Calculated properties

[r2SCAN+rVV10] C₁₀H₁₀N₂O₃ [P-1]: elastic constant C44 = 10.1 GPa, elastic constant C55 = 12.3 GPa, elastic constant C66 = 8.0 GPa, elastic constant C14 = 0.0 GPa, elastic constant C15 = 3.7 GPa, elastic constant C16 = -8.8 GPa
[r2SCAN] Co1 La4 Sn2 [P2₁/m]: average volume per atom = 31 Å^3/atom
[r2SCAN+rVV10] Ge4 Pd1 [P4/nbm]: hyperbolic window width = 0.00 eV, mean imaginary part of the interband dielectric function from 800 to 2500 nm = 61
[HSE06] Ag1 As1 O6 Sb1 [C2/c]: calculated energy gap = 1.9 eV
[r2SCAN] Ca3 N2 O1 Zn1 [P4/mmm]: hole eff. mass (ab plane) = 0.70 m₀, c-axis hole mass mh,c = 3.3 m₀
[r2SCAN] As4 Hf1 Ni3 Pd1 Ti1 Zr1 [Pm]: formation energy from the elements = -0.8 eV/atom
[r2SCAN] Al7 Cu2 La2 Y1 [R-3m]: imaginary part of the interband dielectric function at 0.5 eV = 48, imaginary part of the interband dielectric function at 0.75 eV = 37, imaginary part of the interband dielectric function at 1 eV = 41, imaginary part of the interband dielectric function at 1.25 eV = 38, imaginary part of the interband dielectric function at 1.5 eV = 34, imaginary part of the interband dielectric function at 2 eV = 33
[r2SCAN] Ag1 Cu3 [P-1]: n(Cu 3d) per atom summed over filled states = 9.8, centre of gravity of the occupied Cu 3d states with respect to the Fermi energy = -2.82 eV, n(Ag 4d) per atom summed over filled states = 9.8, centre of gravity of the occupied Ag 4d states with respect to the Fermi energy = -5.33 eV